According to MS1, BaSi$_{2}$ (No. 12) (remark: doubtful: it includes the strain energy of another functional's geometry) has a formation energy of -0.21 eV per atom. Measurements on BaSi2 (Pnma) find a formation enthalpy of -36.6 kcal/mol (298 K).
At the MACE-MPA-0 (machine-learned potential) level, AlNiPtCo (No. 160) shows a formation energy of -0.22 eV per atom.
According to r2SCAN-L, HfScP$_{2}$ (No. 166) (remark: doubtful: it includes the strain energy of another functional's geometry) has a formation energy of -1.51 eV per atom.
According to PET-OMAD-S (machine-learned potential), TiSiSb (No. 129) has a formation energy of -0.57 eV per atom.
According to WC, Zn$_{2}$Ca$_{2}$SO$_{3}$ (No. 25) has a formation energy of -1.90 eV per atom.
At the optPBE-vdW level, CuY$_{2}$S$_{2}$Te$_{2}$O$_{14}$ (No. 2) (remark: doubtful: it includes the strain energy of another functional's geometry) shows a formation energy of -1.98 eV per atom.
According to DFT-HSE06, RhAu8 (I4/mmm) (remark: doubtful: it includes the strain energy of another functional's geometry) has a formation energy of 0.06 eV per atom.
According to GAM, IrIn2 (I4/mcm) (remark: doubtful: it includes the strain energy of another functional's geometry) has a formation energy of -0.03 eV per atom.
At the MACE-MPA-0+D3(BJ) (machine-learned potential) level, ordered Mg$_{0.4}$Zn$_{0.6}$S$_{0.8}$Te$_{0.2}$ (No. 160) shows a formation energy of -0.91 eV per atom.
According to MACE-MPA-0 (machine-learned potential), Cu$_{2}$IrMg$_{4}$ (No. 166) has a formation energy of -0.17 eV per atom.
At the r2SCAN+D3(BJ) level, SbAs$_{3}$Se$_{6}$ (No. 26) shows a formation energy of -0.14 eV per atom.
According to SG4, CdCa$_{2}$Sb$_{2}$ (No. 62) (remark: doubtful: it includes the strain energy of another functional's geometry) has a formation energy of -0.77 eV per atom.